Computed values

With DFT-PBEsol, we obtain for the (11-20) surface plane of Ga4HgP4Se (R3m) (3.9 Å thick) an IP of 5.67 eV.
With DFT-PBEsol, we obtain for the (001) surface plane of orthorhombic calcium metagermanate perovskite (5.3 Å thick) an IP of 5.09 eV.